Task: estimate the LAK on r2SCAN geometries result for an O atom (bonded to 2 In, 1 Ga and 1 Zn; 3.26 Å from the defect) at interstitial H (charge -1; as a hydroxyl; nearest metals Ga at 2.5 Å, In at 2.7 Å, In at 2.8 Å, In at 3.2 Å and Ga at 3.2 Å) in amorphous oxide with a metal composition of In:Ga:Zn = 1:4:1 (remark: such values missed their lab check; a learned potential made the glass; metals trap two of the electrons, and in HSE06 such forms are almost never as stable as charge +1).
Answer: ¹⁷O C_Q -2.95 MHz

Q: What does r2SCAN meta-GGA give for Zr substituting for Al at the (211) twin boundary in θ-CuAl2 (one solute atom per 0.74 nm²) (remark: not checked against measurements)?
A: The Rice-Wang change in cleavage work per impurity atom (negative when embrittling), impurity left in place on cleavage is 1.17 eV, the ΔW_sep (solute at its as-cleaved surface site) is 0.25 J/m^2 and the energy to transfer the solute from a substitutional site in bulk CuAl2 to the free-surface site where cleavage leaves it is 0.78 eV.

Task: estimate the ωB97M-V/SMD//B3LYP-D4 result for the cleavage of the Si–O bond by aqueous OH⁻ in the SiF3-OSiH3 cluster model of SiO2 (1 additional explicit water molecule(s), etchant 1 mol/L, associative pathway) (remark: this method missed its lab check; no saddle was found, so a constrained structure stands in for it; with so few waters the separated reactants lie too high, so the etchant seems too reactive).
Answer: TS1 electronic energy relative to infinitely separated reactants (Si-O bond forming, H transferring) -15.0 kJ mol⁻¹

Task: estimate the PBE0-D3(BJ)//ωB97X-D3(BJ) result for the gas-phase dissociative electron attachment e⁻ + Co(acac)(CO) → Co(CO) + acac⁻ (acac: acetylacetonato) (remark: not checked against measurements).
Answer: thermochemical reaction threshold ΔE(0 K) 1.85 eV

Q: What does r2SCAN on HSE06 geometries give for Ni incorporated on the Al sublattice (NiAl) in AlN (charge -1, spin 1, about Cs symmetry, nucleus: Ni with 4 N at 2.01 to 2.03 Å, part of the defect and with the most spin) (remark: transition-metal guests' couplings missed their lab check; much of the isotropic part may be the PAW potential's error; the orbital term is left out, and may be large)?
A: The ⁶¹Ni isotropic hyperfine coupling constant a_iso is 40.1 MHz.

Q: What does DD-RSH-CAM give for Be incorporated on the Zn sublattice (BeZn) in ZnTe?
A: The nearest-neighbor Be-Te distance (charge state 0) is 2.45 angstrom and the beryllium displacement from the lattice site in the 0 charge state is 0.03 angstrom.

Task: estimate the transition-state theory on HSE06-D3(BJ)//r2SCAN+rVV10 result for the reaction N-H* + SiHCl3 → N-SiHCl2* + HCl (first ligand exchange) on (0001) surface of β-Si3N4 covered by 6.0 NH2 and 6.0 NH per nm² (lateral cell area of 1.50 nm²) (remark: r2SCAN+rVV10 missed its lab check on barriers; a lower path may exist).
Answer: log10 of the rate constant in s⁻¹ from the adsorbed state at 100 °C 8.9, log10 of the rate constant in s⁻¹ from the adsorbed state at 200 °C 9.6, log10 of the rate constant in s⁻¹ from the adsorbed state at 300 °C 10.0 and log10 of the rate constant in s⁻¹ from the adsorbed state at 400 °C 10.3

Q: What does r2SCAN+rVV10 give for an orthorhombic (Pca2_1) Hf0.5Zr0.5O2(001) ferroelectric capacitor with Ti-terminated TiN(111) electrodes at zero bias (8 cation planes thick, ordered alloy, rock-salt TiN strained to fit the film, abrupt single-domain model, polarization counted from cubic fluorite, with Al in place of the metal of the electrode's first plane at its top interface, polarized toward the top interface, at the interface that the polarization points toward) (remark: not checked against measurements; the film became distorted at an interface; the film reconstructed here)?
A: The number of contacts per unit area between film O and electrode Al atoms is 12.6 per nm², the shortest O(film)–Al(electrode) distance is 1.76 angstrom, the mean contact distance between the film's oxygen and the electrode's aluminum atoms is 1.89 angstrom, the number of contacts per unit area between film Hf and electrode Al atoms is 8.8 per nm², the shortest Hf(film)–Al(electrode) distance is 2.77 angstrom and the mean contact distance between the film's hafnium and the electrode's aluminum atoms is 3.13 angstrom.

Task: estimate the HSE06 ΔSCF on r2SCAN+rVV10 geometries result for a surface Ga atom (bonded to 3 O, and to F of the adsorbate; 0.1 Å below the adsorbate-free surface's top heavy atom) beside reacted hexafluorobutadiene (split into F (on Ga) and C4F5 (on Ga and O)) on pristine (010) facet of β-phase Ga2O3 (coverage = 0.73/nm2) (remark: its lab check passed, but had no case like this; the surface is metastable, as it has a lower form; its calibration, in a metal, may not carry over; other products may be lower).
Answer: Ga 2p3/2 core-level binding energy (CLBE, from the surface's pre-adsorption vacuum level, aligned to one measured peak) 1123.27 eV

Q: What does DFT (PBEsol) give for Ca/Nb co-substituted wurtzite GaN with cation-site fractions of 8.33% Ca and 4.17% Nb (zero external stress, random alloy modelled by one Ga42Ca4Nb2N48 SQS) (remark: the same calculation in r2SCAN+rVV10 missed its lab check)?
A: The εxx^∞ (x ⊥ c) is 6.17 and the electronic dielectric constant along [0001] is 6.37.

Q: What does CCSD(T)//ωB97X-D3(BJ) give for the gas-phase dissociative ionization e⁻ + AlCl2(NEt2) → AlCl(NEt2) + Cl⁺ + 2 e⁻ (remark: not checked against measurements)?
A: The thermochemical reaction threshold ΔE(0 K) is 18.02 eV.

Q: What does HSE06-D3(BJ)//r2SCAN+rVV10 with a CCSD(T) cluster correction give for the etch step (*Si)(*SiH)2Si(CH3) + HCl(g) → (*Si)(*SiH)SiCl(CH3) + *SiH2 (HCl breaking the Si-Si chain bond) on (110)-oriented silicon in which every top surface atom carries one H atom (1.25 nm² slab model) (remark: not checked against measurements)?
A: The pre-reaction adsorption energy (negative = favorable) is -0.15 eV and the product energy relative to the separated reactants is 1.44 eV.